DFT results

wurtzite GaN (P63mc), Be on Ga's site next to Be on Ga's site, charge -1, spin 1/2, about Cs symmetry, nucleus: Ga with 4 N at 1.93 to 1.98 Å, 2.88 Å from the atom with the most spin by DD-PBE0 on HSE06 geometries (remark: the isotropic part lacks core polarization) => isotropic hyperfine parameter a(⁶⁹Ga) -7.11 MHz, ⁶⁹Ga anisotropic hyperfine parameter b (A∥ = a + 2b) 0.27 MHz
Ge, V_Ge-Ga_Ge, at the measured lattice, charge -2, spin 1/2, about Cs symmetry, nucleus: Ga with 3 Ge at 2.43 Å, part of the defect, 3.73 Å from the atom with the most spin by PBEsol on HSE06 geometries (remark: probably depends on the cell's size; sensitive to the k-mesh; the isotropic part lacks core polarization) => isotropic hyperfine parameter a(⁶⁹Ga) -6.90 MHz, ⁶⁹Ga anisotropic hyperfine parameter b (A∥ = a + 2b) 2.66 MHz
gallium arsenide GaAs, Taᵢ, charge +2, spin 3/2, about Td symmetry, nucleus: Ga with 4 As at 2.37 to 2.54 Å and 1 Ta at 2.68 Å, 2.68 Å from the atom with the most spin, mean of 4 alike by DD-PBE0 on HSE06 geometries (remark: the isotropic part lacks core polarization) => isotropic hyperfine parameter a(⁶⁹Ga) -11.9 MHz, ⁶⁹Ga anisotropic hyperfine parameter b (A∥ = a + 2b) 2.58 MHz
beta-Ga2O3 (C2/m), Au on Ga's site, charge -1, spin 1/2, on the Ga site with 6 O at a mean 2.00 Å, about C1 symmetry, nucleus: Ga with 4 O at 1.80 to 1.86 Å, 3.38 Å from the atom with the most spin by PBEsol on HSE06 geometries (remark: the isotropic part lacks core polarization) => isotropic hyperfine parameter a(⁶⁹Ga) 17.4 MHz, ⁶⁹Ga anisotropic hyperfine parameter b (A∥ = a + 2b) 2.35 MHz
hafnium zirconium oxide HfZrO₄ (Pc), Ga_Hf-C_O, polar orthorhombic phase, Hf and Zr in alternate (001) planes, charge 0, spin 1/2, on the O site with 2 Hf and 1 Zr at a mean 2.11 Å, about C1 symmetry, nucleus: Ga with 3 O at 1.83 to 1.97 Å and 1 C at 1.90 Å, part of the defect, 1.9 Å from the atom with the most spin by r2SCAN on HSE06 geometries (remark: this charge is never the stable one; the isotropic part lacks core polarization; in a test radical the isotropic part was over 25% off the all-electron value) => isotropic hyperfine parameter a(⁶⁹Ga) -240 MHz, ⁶⁹Ga anisotropic hyperfine parameter b (A∥ = a + 2b) 7.83 MHz
zinc-blende GaP (F-43m), Nb on Ga's site, charge +1, spin 1/2, about D2d symmetry, nucleus: Ga with 4 P at 2.36 Å, 7.72 Å from the atom with the most spin, mean of 8 alike by PBEsol on HSE06 geometries (remark: the isotropic part lacks core polarization) => isotropic hyperfine parameter a(⁶⁹Ga) 4.84 MHz, ⁶⁹Ga anisotropic hyperfine parameter b (A∥ = a + 2b) 0.29 MHz
α-Al₂O₃ (R3̄c), Oᵢ-Ga_Al, charge -1, spin 1/2, about C1 symmetry, nucleus: Ga with 6 O at 1.90 to 2.15 Å, part of the defect, 4.08 Å from the atom with the most spin by HSE (remark: this charge is never the stable one; the isotropic part lacks core polarization) => isotropic hyperfine parameter a(⁶⁹Ga) -44.6 MHz, ⁶⁹Ga anisotropic hyperfine parameter b (A∥ = a + 2b) 3.01 MHz
InGaZnO4 (P2/m), W on In's site next to a vacancy of Zn, Ga and Zn ordered in rows, charge 0, spin 1/2, on the In site with 6 O at a mean 2.19 Å, about C1 symmetry, nucleus: Ga with 5 O at 1.86 to 2.04 Å, 3.15 Å from the atom with the most spin by PBEsol on HSE06 geometries (remark: sensitive to the k-mesh; the isotropic part lacks core polarization) => isotropic hyperfine parameter a(⁶⁹Ga) 205 MHz, ⁶⁹Ga anisotropic hyperfine parameter b (A∥ = a + 2b) 2.21 MHz